Computed values

scheelite-type potassium tetraoxotechnetate(VII) [#88], (110) face, O-terminated, with O beneath | r2SCAN meta-GGA | surface energy per unit area 0.25 J m⁻²